amorphous Al2O3 bearing 7.2 fluorine atoms per square nanometer, surface Al atom (bonded to F and 3 O; 1.6 Å below the adsorbate-free surface's top heavy atom) beside intact adsorbed ClF3, θ = 0.90 nm⁻²; r²SCAN ΔSCF on r²SCAN+rVV10 geometries (remark: its lab check passed, but had no case like this; one small patch, and a learned potential made the glass; the surface is metastable, as it has a lower form; partly dissociated, with a bond stretched by over 18%; a bond of the surface opens); core-level Al 2p3/2 binding-energy shift (relative to the substrate's own line) -0.11 eV; initial-state part of the Al 2p3/2 shift (relative to the substrate's own line) -0.54 eV; final-state (screening) part of the Al 2p3/2 shift (relative to the substrate's own line) 0.43 eV
AlCu3 (Pmmn, #59), Cu interstitial, cell chosen so that a < b; r²SCAN + defect scattering theory (remark: not checked against measurements; may not be converged with the cell's size; a host atom left its site as it relaxed; another form has nearly the same energy); residual resistivity in the dilute limit (averaged over directions) 6.24 μΩ cm per at.%; residual resistivity in the dilute limit (along a) 5.49 μΩ cm per at.%; residual resistivity in the dilute limit (along b) 6.86 μΩ cm per at.%; residual resistivity in the dilute limit (along c) 6.37 μΩ cm per at.%
gas-phase reaction GeCp2 + H2O → GeCp(OH) + CpH; ωB97M-V//PBE0-D3(BJ) (remark: not checked against measurements); reaction enthalpy at 298 K -5.6 kJ/mol; Gibbs energy of reaction at 298 K and 1 bar -9 kJ/mol; Gibbs energy of reaction at 500 K and 1 bar -13 kJ/mol; Gibbs energy of reaction at 700 K and 1 bar -18 kJ/mol
5-atom gold nucleus on the clean TiC(100) surface, lowest-energy structure found, unreacted with the surface; r²SCAN+rVV10 (remark: this method missed its lab check); binding energy per atom against isolated adatoms (positive if bound) 0.73 eV; energy to detach one atom as an isolated adatom 1.02 eV; energy per atom relative to the bulk metal 0.65 eV; binding energy per atom against free atoms (positive if bound) 3.17 eV; energy to split into adsorbed clusters of 3 and 2 atoms 1.07 eV